## a-GaZnO (Ga:Zn = 1:2), hydroxyl's O at interstitial H (charge +1)
r²SCAN with a full core hole results
remark: such values missed their lab check; a learned potential made the glass; most sites include a lasting rearrangement of the glass
O K-edge absorption centroid shift relative to the same atom without the defect, averaged over 27 sites: 0.83 eV
defect-induced shift of the O K-edge XAS centroid for the same atom (lowest of 27 sites): 0.29 eV
ΔE$_{centroid}$ (O K-edge XAS, same atom with defect minus without, max over 27 sites): 1.20 eV
SD (1σ) of the shift in O K-edge XANES centroid energy over 27 sites: 0.22 eV
site-averaged oxygen K-edge X-ray absorption centroid shift (7 sites bonded to 1 gallium and 1 zinc atoms, each referenced to the same atom without the defect): 0.86 eV
site-averaged oxygen K-edge X-ray absorption centroid shift (6 sites bonded to 1 gallium and 2 zinc atoms, each referenced to the same atom without the defect): 0.84 eV